Computed values

WO$_2$Cl$_2$ surface species on an WSi$_2$(112) slab (tetragonal, Si-terminated)
functional: detailed balance with unit sticking on rev-vdW-DF2
remark: this method missed its lab check on binding energies
log₁₀ of the desorption rate coefficient in s⁻¹ at 200 °C: -12.4
log₁₀ of the desorption rate coefficient in s⁻¹ at 300 °C: -7.1
log₁₀ of the desorption rate coefficient in s⁻¹ at 400 °C: -3.4

CH3CCH adsorbed on Ru(0001)
functional: detailed balance with unit sticking on rev-vdW-DF2
remark: this method missed its lab check on binding energies
log₁₀ of the desorption rate coefficient in s⁻¹ at 200 °C: -15.6
log₁₀ of the desorption rate coefficient in s⁻¹ at 300 °C: -9.9
log₁₀ of the desorption rate coefficient in s⁻¹ at 400 °C: -5.9